Simulation summary

Compound	Space group	System	Theory	Result
CaAg2SiTe4	I-42m	-	r²SCAN+rVV10 and r²SCAN	vibrational frequency with the highest IR intensity 345 cm⁻¹; highest infrared intensity among the vibrational modes 414 km/mol; total IR intensity 1411 km/mol; largest ω$_{LO}$ among the polar modes 361 cm⁻¹
trigonal erbium oxyselenide (Er$_2$O$_2$Se)	P$\bar{3}$m1, No. 164	negative charge carriers (e⁻)	DFT-HSE06	Seebeck coefficient α for a doping density of 1e+18/cm³ at 600 K -598 μV K⁻¹; Seebeck coefficient α for a doping density of 1e+19/cm³ at 600 K -400 μV K⁻¹; Seebeck coefficient α for a doping density of 1e+20/cm³ at 600 K -211 μV K⁻¹; Seebeck coefficient α for a doping density of 1e+21/cm³ at 600 K -70 μV K⁻¹
triclinic Sr$_2$ZrVO$_6$	P$\bar{1}$, No. 2	-	r²SCAN+U	frequency of the highest phonon mode 820 cm⁻¹; average phonon frequency ⟨ω⟩ 312 cm⁻¹; Θ$_D$ from the first moment of the phonon DOS 598 K; widest gap in the phonon density of states 117 cm⁻¹; energy of zero-point lattice vibrations 58.0 meV/atom; isochoric specific heat capacity (298 K) 0.488 J g⁻¹ K⁻¹
hexagonal cadmium telluride	-	-	r²SCAN+rVV10	∂P$_a$/∂T at constant strain at room temperature 0.57 MPa/K; temperature derivative of thermal pressure in the b direction at room temperature 0.57 MPa/K; thermal pressure slope ∂P$_{th}$/∂T along c at room temperature 0.58 MPa/K